The neutral vacancy (VPt) in face-centered cubic Pt (supercell size: 27 atoms, reference: pure elements) was studied in EAM (force field), where its formation enthalpy equals 1.78 eV. Experiment gives Pt (Fm-3m) a vacancy formation energy of 30 kcal/mol (average of experimental values).

A neutral vacancy on the niobium sublattice (VNb) in ScNbC₂ in R3̄m (supercell size: 28 atoms, reference: pure elements) was studied in DFT (PBEsol), where its formation enthalpy equals 9.53 eV.

Within DFT (r2SCAN), a neutral vacancy on the niobium sublattice (VNb) (next to 4 C and 2 N) in Nb₂CN in Pmm2 (supercell size: 32 atoms, reference: pure elements) is found to have a formation enthalpy of 4.39 eV.

A neutral vacancy on the aluminum sublattice (VAl) in Ga₃AlO₆ in R3 (supercell size: 40 atoms, reference: pure elements) was studied in PET-OMat-S (machine-learned potential), where its formation enthalpy equals 11.66 eV.

Within PET-OMat-S (machine-learned potential), a neutral Se-on-Pb antisite (site 3 of 3) in Pb5Sn3Se8 in P2/m (32-atom cell, from the pure elements) is found to have a formation enthalpy of 2.17 eV.

Within PBE+D3(BJ), the neutral hydrogen interstitial (Hᵢ) in cubic spinel CdIn₂O₄ (supercell size: 28 atoms, reference: pure elements) (remark: doubtful: it includes the strain energy of another functional's geometry) is found to have a formation enthalpy of 0.39 eV.

A neutral Se vacancy (3-fold site) in Nb4VSe8 in P63/mmc (26-atom cell, from the pure elements) was studied in DFT (r2SCAN) (remark: doubtful: it includes the strain energy of another functional's geometry), where its formation enthalpy equals 3.12 eV.

Within DFT (PBEsol), a neutral vacancy on the gallium sublattice (VGa) in calcite-type GaBO₃ in R3̄c (supercell size: 40 atoms, reference: pure elements) is found to have a formation enthalpy of 10.24 eV.

A neutral Ti vacancy in cubic SrTiO3 in Pm-3m (40-atom cell, from the pure elements) was studied in DFT (PBE) (remark: doubtful: it includes the strain energy of another functional's geometry), where its formation enthalpy equals 14.64 eV.

Within DFT (PBEsol), a neutral germanium-on-carbon antisite (GeC) (site 2 of 2) in Si₂CGe in P3m1 (supercell size: 32 atoms, reference: pure elements) is found to have a formation enthalpy of 0.13 eV.

Within DFT (PBE), a neutral vacancy on the copper sublattice (VCu) (11-fold site) in AgCu₄Al₅ in C2/m (supercell size: 30 atoms, reference: pure elements) is found to have a formation enthalpy of 0.84 eV.

Within MACE-MPA-0 (machine-learned potential), a neutral vacancy on the oxygen sublattice (VO) (next to 4 Mg and 2 Zn) in Mg₄ZnO₅ in C2/m (supercell size: 30 atoms, reference: pure elements) is found to have a formation enthalpy of 5.91 eV.

Within PBE+D3(BJ), a neutral O vacancy (site 2 of 4) in SnGeSi2O8 in C2 (24-atom cell, from the pure elements) (remark: doubtful: it includes the strain energy of another functional's geometry) is found to have a formation enthalpy of 3.37 eV.

Within DFT (PBEsol), a neutral Se-on-Nb antisite in a sheet of NbSSe (36-atom cell, from the pure elements) is found to have a formation enthalpy of 3.88 eV.

Within DFT (r2SCAN), a neutral vacancy on the nitrogen sublattice (VN) (next to 6 In) in ScInN₂ in R3̄m (supercell size: 32 atoms, reference: pure elements) (remark: doubtful) is found to have a formation enthalpy of 2.15 eV.

The neutral copper interstitial (Cuᵢ) in Ba₂FeNbO₆ in P4/mmm (supercell size: 30 atoms, reference: pure elements) was studied in DFT (r2SCAN) (remark: not the ground state), where its formation enthalpy equals 4.17 eV.